{"compound": "MoHfN2", "space_group": "P-6m2", "system": "Zr on the Hf site (Zr_Hf), 1/9 substitution", "method": "r2SCAN", "density of states within about 0.4 eV of the Fermi level [states/eV per atom]": 0.258}